Computed values

[DFT-r2SCAN] TiSi₂ in Cmcm, Inᵢ diffusion, a < c < b: μ(In) at the transition state = 0 μB, relaxation volume ΔV_rel at the transition state = 34.7 Å3, d_min(In-Ti) at the TS = 2.59 angstrom, d_min(In-Si) at the TS = 2.62 angstrom
[DFT-r2SCAN] AlV₂C in P6₃/mmc, vacancy-mediated In diffusion, substituting for Al, as a complex with a vacant Al site: magnetic moment of the indium atom in the minimum-energy configuration = 0 μB, ground-state relaxation volume = 4.5 Å3, minimum In-V distance in the ground state = 2.71 angstrom, minimum In-Al distance in the ground state = 2.84 angstrom